Simulation summary

tetragonal ordered Hf0.5Ti0.5O2 [I-4m2], biaxial ε_∥ = +1%, (110) plane by CHGNet 0.3.0 (machine-learned potential) -> atomic volume 13.1 Å³/atom
orthorhombic PbBa2 [Pnma] by PET-OMAD-S (machine-learned potential) -> atomic volume 42.9 Å³/atom